Calculated properties

Crystal	Symmetry	Functional	Result
NaOCN	R3m	r2SCAN meta-GGA	effective hole mass parallel to the ab plane 3.8 m₀; m_h* along c 4.3 m₀
C15H9Br3N2O2	P1	r2SCAN+rVV10	a-axis hole mass m_h,a 2.9 m₀; effective hole mass 13° away from the [1−1−1] direction 15 m₀
trigonal RbPbTbCl6	P-31c, #163	r2SCAN+rVV10	effective hole mass parallel to the ab plane 12 m₀; m_h* along c 19 m₀
Na3Sc2AlO6	C2/m	r2SCAN meta-GGA	hole effective mass along [010] 2.0 m₀; a-axis hole mass m_h,a 2.1 m₀; effective hole mass along the ab-plane normal 4.2 m₀
tetragonal calcium tungstate	-	r2SCAN meta-GGA	effective hole mass parallel to the ab plane 2.3 m₀; m_h* along c 19 m₀
Na4NdSm3Se8	R-3m	r2SCAN+rVV10	effective hole mass parallel to the ab plane 1.1 m₀; m_h* along c 0.97 m₀
monoclinic Mg2SnI6	C2/m, #12	r2SCAN+rVV10	effective mass of holes at 6° to the bc-plane normal 0.65 m₀; hole effective mass along [010] 1.1 m₀; hole band mass in a direction inclined at 6° to [001] 4.7 m₀
trigonal AcCuTeO6	P312, #149	r2SCAN meta-GGA	effective hole mass parallel to the ab plane 6.4 m₀; m_h* along c 9.4 m₀
monoclinic GeIrTe	P2_1, #4	r2SCAN meta-GGA	effective hole mass m_h parallel to [10−1] 0.34 m₀; hole effective mass along [010] 0.49 m₀; effective hole mass m_h parallel to [101] 0.93 m₀
monoclinic Rb3LaV2O8	P2_1/m, #11	r2SCAN meta-GGA	hole effective mass along [010] 10 m₀; m_h at 5° to [100] 11 m₀; hole mass 5° off the ab-plane normal 32 m₀
monoclinic CaBi3O(PO4)3	P2_1/m, #11	r2SCAN meta-GGA	hole effective mass along [010] 0.85 m₀; a-axis hole mass m_h,a 9.6 m₀
triclinic C22H18CoN2O10	P-1, #2	r2SCAN+rVV10	effective hole mass m_h parallel to [01−1] 1.6 m₀; m_h at 8° to [100] 24 m₀
monoclinic Tm3U2O10	C2/m, #12	r2SCAN+U	hole mass 3° off the ab-plane normal 4.6 m₀; hole effective mass along [010] 8.3 m₀
K3NaH4	Cmmm	r2SCAN meta-GGA	hole effective mass along [010] 2.4 m₀; m_h* along c 2.5 m₀; a-axis hole mass m_h,a 6.2 m₀
C4H5BrN2S	Pca21	r2SCAN+rVV10	m_h* along c 3.2 m₀; hole effective mass along [010] 8.9 m₀; a-axis hole mass m_h,a 10 m₀
monoclinic Ag2Co2NpS6	C2/m, #12	r2SCAN meta-GGA	effective hole mass 10° away from the [101] direction 0.94 m₀; hole effective mass along [010] 1.2 m₀; effective hole mass 3° away from the [10−1] direction 4.7 m₀